Calculated properties

HBr/Rh(111), clean surface, not dissociated, surface concentration 1.01E14 cm-2; vdW-DF2 (remark: at best metastable, as a reacted form is lower in r2SCAN+rVV10); shortest adsorbate–surface Br–Rh distance 2.94 angstrom